First-principles data

Calculations on intermetallic VPd in P4/mmm with DFT-PBEsol yield a formation energy from the elements of -0.22 eV/atom.

With DFT-r2SCAN, we obtain for the (10-11) facet of lithium holmium germanide LiHoGe in P-62m an E_surf of 1.28 J/m2.

Calculations on the (10-10) surface of Zr5CuSb3 in P63/mcm with r2SCAN+rVV10 yield a WF of 4.18 eV.

With DFT-r2SCAN, we obtain for the (011) facet of zirconium gallium carbide Zr3GaC in Cmcm (remark: on (011), next to Zr) a DFT-r2SCAN reaction barrier for H2O dissociation from the adsorbed molecular precursor of 0.31 eV, a r2SCAN saddle-point energy for H2O dissociation of -0.98 eV and a r²SCAN co-adsorption energy of adjacent H2O fragments of -3.85 eV.

With r2SCAN+U, we obtain for the lithium vanadium oxide Li4V5O10 in P1 a magnetic moment per atom of 0.00 Bohr magnetons per atom.

Calculations on the manganese boride Mn23B6 in Fm-3m with DFT-r2SCAN yield a bulk modulus B0 of 104 GPa.

With DFT-r2SCAN, we obtain for the (100) surface of Y3Ag4Al4 in Immm an E_surf of 1.07 J/m2.

Calculations on Zn26GeS27 in F-43m with r2SCANh yield a calculated bandgap of 1.88 eV.

Calculations on the zirconium nickel antimonide Zr3Ni3Sb4 in I-43d with DFT-r2SCAN yield a bulk modulus B0 of 128 GPa.

With r2SCAN with independent particles and HSE06's gap, at 589 nm, we obtain for Ni2GeO4 (nickel germanate) in Fd-3m (gap: HSE06, wavelength: 589, thickness: 500) a n at 589 nm (for ħω < direct Eg) of 2.09 and a Δn at 589 nm (for hν < direct Eg) of 0.016.

With DFT-r2SCAN, we obtain for Zr7Pd3 in P4/mmm a formation energy from the elements of -0.43 eV/atom.

With r2SCAN+rVV10, we obtain for the (011) surface of Pt4Te3Br4 in P-1 a χ (semilocal DFT) of 4.98 eV and a semi-local DFT ionization potential (IP) of 5.61 eV.